Q: What does MS-PBEl give for Nb6SnWS16 (niobium tin tungsten sulfide) (No. 6) (remark: doubtful: it includes the strain energy of another functional's geometry)?
A: The ΔE_mix vs. R3m Nb3WS8 and R3m Nb3SnS8 is 38.19 meV/atom.